Task: estimate the PBE+D3(BJ) result for BiSb5Te9 in Cm (+2.4% biaxial strain in the (001) plane).
Answer: a 22.84 Å, b 4.393 Å, lattice constant c 10.97 Å, mass density 6.692 g/cm3, average nearest-neighbor distance ⟨d_NN⟩ 3.057 Å and smallest first-neighbour distance of tellurium 3.013 Å

Task: estimate the DFT (LDA) result for AuTeI in P21/c (+1.5% (010) biaxial strain) (remark: doubtful: it includes the strain energy of another functional's geometry).
Answer: ΔE vs. the undeformed cell 4.271 meV per atom

Q: What does optB88-vdW give for Ni2AgSn intermetallic in Fm-3m (+1.6% (111) biaxial strain) (remark: doubtful: it includes the strain energy of another functional's geometry)?
A: The ΔE vs. the undeformed cell is -0.469 meV per atom.

Q: What does vdW-DF-C09 give for MnSnS3 (manganese tin sulfide) in R3m?
A: The heat of formation is -0.65 eV per atom.

Task: estimate the SevenNet-l3i5 (machine-learned potential) result for Li2SrTa2O7 in I4/mmm.
Answer: lowest zone-centre optic mode frequency (negative when imaginary) 68.10 cm^-1

Task: estimate the DFT-r2SCAN result for RuPd2Co3Si3 (ruthenium palladium cobalt silicide) in Amm2 (shear strain of +0.75% between the [001] and [100] directions).
Answer: density of states within about 0.2 eV of the Fermi energy 0.469 states/eV per atom, spin polarization around the Fermi energy -18.59 % and largest atomic spin magnetic moment 1.410 Bohr magnetons

Task: estimate the DFT-PBE result for Pt4GeSi3 in Pm (at the lattice parameters of Ni4GeSi3).
Answer: average nearest-neighbor distance ⟨d_NN⟩ 2.348 Å and mean distance between the platinum site and the 10 closest atoms 2.522 Å

Q: What does DFT-PBEsol give for LaAgO2 (lanthanum silver oxide) in R-3m (uniaxial strain ε = +2% along [0001]) (remark: without LO-TO splitting)?
A: The highest optical phonon frequency at Γ is 562 cm^-1.

Task: estimate the DFT-PBEsol result for MnFe2Al intermetallic in I4/mmm.
Answer: largest atomic spin magnetic moment 2.156 Bohr magnetons

Task: estimate the GFN1-xTB (tight binding) result for In2AsP in P-4m2 (+1.2% biaxial strain in the (001) plane).
Answer: ΔE vs. the undeformed cell 1.452 meV per atom and average in-plane stress (σ_xx + σ_yy)/2 (tensile > 0) 0.711 GPa

Task: estimate the DFT-PBE result for DyNi9Ge4 (dysprosium nickel germanide) in I4/mcm.
Answer: a 7.911 Å and lattice constant c 11.73 Å

Task: estimate the DFT-PBE result for LaFeSi (lanthanum iron silicide) in P4/nmm (uniaxial strain ε = -0.5% along [110]).
Answer: atomic volume 20.3 A^3/atom

Task: estimate the DFT-PBE result for WMoO6 in P21/m (-3% uniaxial strain along [001]).
Answer: calculated minimum direct band gap 0.185 eV

Task: estimate the LAK result for Ca6P3Br2Cl in P31m (remark: doubtful: it includes the strain energy of another functional's geometry).
Answer: heat of formation -1.81 eV per atom

Task: estimate the DFT-r2SCAN result for CsSnI2Br in P4/mmm (+2.4% biaxial strain in the (001) plane).
Answer: average in-plane stress (σ_xx + σ_yy)/2 (tensile > 0) 0.959 GPa

Q: What does DFT-PBEsol give for TaTiSi2 (tantalum titanium silicide) in R-3m (-3% (0001) biaxial strain)?
A: The atomic volume is 16.0 A^3/atom.